DFT results

Q: What does r²SCAN+rVV10 give for C₃₂H₃₆FeN₄ (P-1, No. 2)?
A: The site moments (Fe) is 1.76 μB.

Q: What does r2SCAN give for type-I clathrate Au₃Ba₄Ge₂₀ (remark: metallic, and in good metals electrons carry most of the heat)?
A: The bulk over shear modulus is 2.17, the longitudinal sound speed is 3.97 km/s, the transverse sound speed is 2.12 km/s, the mean sound speed is 2.37 km/s, the Debye temperature is 246 K and the minimum lattice thermal conductivity is 0.55 W/(m K).
As measured, Au3Ba4Ge20 (Pm-3n) has a Debye temperature of 235 K (type-I clathrate, diffraction, single-crystal XRD ADPs).

Q: What does r2SCAN give for Pt₄MgYSi₂ (Amm2, No. 38)?
A: The states at the Fermi level per eV per atom of its element (Y 4d) is 0.42, the states at the Fermi level per eV per atom of its element (Pt 5d) is 0.17 and the states at the Fermi level per eV per atom of its element (Si 3p) is 0.32.

Q: What does HSE06 give for K3Fe2O4 (Fdd2)?
A: The sizes of the largest moments within atomic spheres (Fe) is 3.74 μB and the sizes of the largest moments within atomic spheres (O) is 0.14 μB.

Q: What does r2SCAN give for MnCoGa2 (I4/mmm) (remark: metallic, and in good metals electrons carry most of the heat)?
A: The bulk over shear modulus is 1.80, the longitudinal sound speed is 5.30 km/s, the transverse sound speed is 2.99 km/s, the mean sound speed is 3.33 km/s, the Debye temperature is 420 K and the minimum lattice thermal conductivity is 1.1 W/(m K).

Task: estimate the r²SCAN+rVV10 result for Al₄SrTe₇ (Pmn2₁, No. 31).
Answer: mean Bader charge (Sr) 1.56 e, mean Bader charge (Al) 1.99 e and mean Bader charge (Te) -1.36 e

Task: estimate the r2SCAN result for microcline (AlKSi₃O₈).
Answer: electrons per atom (filled shells, O 2p) 5.2 and band centre from the valence band top (filled shells, O 2p) -2.61 eV

Task: estimate the r²SCAN+rVV10 result for FeBa₂S₃ (Pnma, No. 62).
Answer: bulk modulus 50 GPa